Q: What does PBE give for the (010) surface of TiCrO4 in Cmmm (13.0 Å film)?
A: The DOS within ~0.2 eV of E_F is 0.315 states/eV per atom, the spin polarisation of the electronic states near the Fermi level is 100 % and the maximum spin magnetic moment on a single atom is 2.223 μB.